{"compound": "SbSeI", "space_group": "Pnma", "system": "Mg substituting for Sb, 12.5% Mg", "method": "PBE+D3(BJ)", "lattice parameter a [angstrom]": 8.694, "cell parameter along the b axis [angstrom]": 4.048, "c-axis length [angstrom]": 10.43, "average distance from the dopant site to its 5 nearest neighbors [angstrom]": 2.768, "relative change in volume per atom [%]": -0.415}
{"compound": "Ga3PAs2", "space_group": "P3m1, No. 156", "system": "+0.5% biaxial epitaxial strain on (0001), i.e. {111} referred to the cubic parent cell", "method": "PBE", "lattice parameter a [angstrom]": 4.025, "c-axis length [angstrom]": 9.782}
{"compound": "MoSTe", "space_group": "P6_3mc, No. 186", "method": "PBE+D3(BJ)", "lattice parameter a [angstrom]": 3.314, "c-axis length [angstrom]": 12.74}
{"compound": "zirconium niobium carbide ZrNb3C4", "space_group": "R-3m, No. 166", "method": "PBE", "lattice parameter a [angstrom]": 3.205, "c-axis length [angstrom]": 31.45, "density ρ [g cm⁻³]": 7.444, "⟨dNN⟩ [angstrom]": 2.259, "min. internuclear distance [angstrom]": 2.249}
{"compound": "intermetallic Ti2HgSn", "space_group": "Pmmm, No. 47", "system": "Bi substitutional on Sn (BiSn), 25% Bi-doped", "method": "PBEsol", "lattice parameter a [angstrom]": 3.020, "cell parameter along the b axis [angstrom]": 4.114, "c-axis length [angstrom]": 5.956, "average distance from the dopant site to its 12 nearest neighbors [angstrom]": 3.002, "relative change in volume per atom [%]": 1.657}
{"compound": "barium strontium oxide Ba5SrO6", "space_group": "C2/m, No. 12", "system": "Rb substitutional on Ba (RbBa) (site 1 of 3), 1 in every 10 substituted", "method": "PBEsol", "lattice parameter a [angstrom]": 20.08, "cell parameter along the b axis [angstrom]": 3.864, "c-axis length [angstrom]": 6.693, "average distance from the dopant site to its 6 nearest neighbors [angstrom]": 2.886, "relative change in volume per atom [%]": -0.258}
{"compound": "cobalt platinum silicide Co3PtSi4", "space_group": "R3, No. 146", "system": "Ga substitutional on Co (GaCo), 1 in every 12 substituted", "method": "PBEsol", "lattice parameter a [angstrom]": 6.395, "c-axis length [angstrom]": 7.942, "average distance from the dopant site to its 13 nearest neighbors [angstrom]": 2.642, "relative change in volume per atom [%]": 2.504}
{"compound": "TiSn3S7Se", "space_group": "P3m1, No. 156", "method": "PBE+D3(BJ)", "lattice parameter a [angstrom]": 3.617, "c-axis length [angstrom]": 23.33}